DFT results

α-cristobalite SiO2(101) with 4.9 single silanols per nm², band of the Si-O stretch of O bonded to Hf and Si (mixed with the Hf-O stretch of O bonded to Hf and Si; one mode per cell) at the reacting site before the step Hf-O-H* + ZnEt2 → Hf-O-ZnEt* + C2H6 (earlier: HfCl4 binds at O-H and loses Cl as HCl, then H2O replaces the grafted group's Cl with OH, releasing HCl (three times)), 1.6 nm² cell by GGA-PBEsol (remark: such values missed their lab check in r2SCAN+rVV10) -> vibrational frequency in the harmonic approximation 1036 cm^-1
orthorhombic Si2 Zr1 in Cmcm, no. 63, C49 structure, axes c < a < b, in tension along [100], other stresses relaxed by r²SCAN (remark: past the first instability in r2SCAN) -> lateral strain ε_lat normal to the plane containing the load axis and [010] at 25% longitudinal tensile strain -4.8 %
wurtzite GaN with Mg on 16.7% of the cation sites and Zr on 16.7% of the cation sites, (0001) film at -2% biaxial strain, one quasi-random Ga32Mg8Zr8N48 cell, uniform polarization reversal through the layered hexagonal structure by GGA-PBEsol (remark: not checked against measurements) -> ferroelectric switching barrier 423.9 meV per formula unit, total energy change on polarization reversal with the dopant configuration frozen -1.1 meV per formula unit, c-axis spontaneous polarization, half the polarization change on switching 128.8 μC cm⁻²
InSb (F-43m) at a substitutional N doping level of 9.0×10²⁰ cm⁻³ (Sb-site dopant fraction x = 6.25%), periodic array of neutral dopants, at the undoped r2SCAN+rVV10 lattice, no spin-orbit coupling by r²SCAN (remark: not checked against measurements; the doped cell's gap is inverted; the doped cell is a semimetal) -> computed HOMO–LUMO gap of the doped supercell over the sampled k-points 0.000 eV
amorphous phase of InGaZnO4, reaction In-O + H2 → In-H + H-O of one molecule with one In-O bond, at one 2.18 Å bond picked as typical, with the attacked In bonded to 5 O, and the leaving O to 1 Ga, 1 Zn and 1 In at angles of 114° and 126° to the bond by PBE0-D3(BJ) on r2SCAN+rVV10 geometries (remark: not checked against measurements; a learned potential made the glass; the search is unsure in glasses with a metal) -> reactant complex energy with respect to the isolated molecule and the empty glass 1.09 eV
amorphous In-Ga-Zn-O (In:Ga:Zn = 5:1:3), Zn atom (bonded to 4 O; 3.76 Å from the defect) at an O vacancy holding one H (charge +1; as H on metal; the missing O was bonded to 4 In; nearest metals In at 2.0 Å, In at 2.0 Å, In at 2.3 Å, In at 3.6 Å and In at 3.6 Å) by r²SCAN (remark: not checked against measurements; a learned potential made the glass; without the cell's charged background, about 0.2 eV higher per unit of positive charge; with the core hole its sign may differ) -> initial-state contribution to the Zn 1s binding energy shift from the average over Zn atoms in the defect-free film 0.17 eV, ΔEB(Zn 1s, initial state) with respect to the same site in the defect-free cell 0.02 eV
cubic Al3 Ga1 P4 in P-43m, no. 215, K on the Al site (K_Al), an ordered alloy by r²SCAN -> Bader charge on K for defect charge state q = 0 0.73 e, Bader charge on K for defect charge state q = -2 0.71 e
wurtzite GaN in P6_3mc, no. 186, F-vacancy pair (F_i–Vac_Ga), net spin 0 μB at charge -2 and 1 μB at charge -3 by HSE (remark: a lower electronic state was found; one charge is never the lowest (negative U); such energies were too low in their lab check) -> vertical optical ionization energy, electron to the conduction band, initial charge state -3 2.68 eV, vertical emission energy for radiative capture of a hole by the defect in charge state -3 0.53 eV
Cu solutes at the coherent Σ3 (112) twin, tilt axis [1-10], in bcc W, 1.36 solute atoms per nm² by r²SCAN (remark: this method missed its lab check) -> segregation energy at the most stable site, relative to the most stable site in bulk W (negative = bound) -0.45 eV
hexagonal N1 Ta1 in P-6m2, no. 187, bound Cl–vacancy pair, with the vacancy on the Ta site,, Cl next to 6 N and 7 Ta by PBEsol on rescaled r2SCAN geometries (remark: not checked against measurements; the small cell strains the interstitial, raising its energy) -> ZPE-uncorrected E_bind(Cl_i–vacancy) with attraction taken as positive 5.99 eV, vacancy trap binding energy for the chlorine interstitial (attraction positive, r2SCAN ZPVE included) 6.02 eV
cubic Mo3 Si1 in Pm-3n, no. 223, randomly distributed O interstitials, 12.0 per 100 lattice sites by LDA on PBEsol geometries (remark: the interstitials may not be on their most stable site) -> N(EF) 0.53 states/(eV atom)
reaction MoH2Cp2(g) + 16 N2H4(g) → Mo(s) + 10 HCN(g) + 22 NH3(g) by ωB97M(2) with measured sublimation enthalpies (remark: the same calculation in ωB97M-V missed its lab check) -> enthalpy of reaction at 298 K -15.01 eV
hydroxylated (-111) face of monoclinic-phase HfO2 with singly coordinated OH at 2.3 nm⁻² and bridging OH at 2.3 nm⁻², band of the symmetric Mo-O stretch of O bonded to Hf and Mo (one mode per cell) at the reacting site after the step O-MoO2Cl* + H2O → O-MoO2(OH)* + HCl (earlier: MoO2Cl2 binds at O-H and loses Cl as HCl), 1.3 nm² cell by GGA-PBEsol (remark: such values missed their lab check in r2SCAN+rVV10; the product may have lower forms) -> vibrational frequency in the harmonic approximation 865 cm^-1
beta-SiC, Zn on the Si site (Zn_Si), 3C polytype, charge -1, spin 1/2, about C3v symmetry, nucleus: C with 4 Si at 1.87 to 1.90 Å, 6.35 Å from the atom with the most spin, mean of 3 alike by r2SCAN on HSE06 geometries (remark: in a test radical the isotropic part was over 25% off the all-electron value) -> isotropic HFCC for ¹³C 4.87 MHz, ¹³C anisotropic hyperfine parameter b (A∥ = a + 2b) 1.46 MHz
SiClOCH(CH3)2* → SiOCH(CH3)2* + Cl* on Si/Ti-terminated Ti5Si3(0001) by optB88-vdW//rev-vdW-DF2 (remark: the same calculation in rev-vdW-DF2 missed its lab check; the program warned about an electronic state; the barrier may be far too high, as the top wasn't joined to the reactant; no saddle, as the path falls straight to the products) -> maximum energy along the proposed reaction path, relative to the adsorbed reactant 0.96 eV
reaction CoCp2* → Co(cyclo[CCHCHCHCH])(Cp)* + H* on Co/Si-terminated CoSi(100) precovered with 1.9 (Cp) per nm², 1.56 nm² cell by r2SCAN+rVV10//rev-vdW-DF2 (remark: the same calculation in rev-vdW-DF2 missed its lab check on clean surfaces' barriers; any barrier to entering the layer is left out; the slab's lower magnetic state isn't used) -> transition-state energy referenced to the vapor-phase reactant -1.20 eV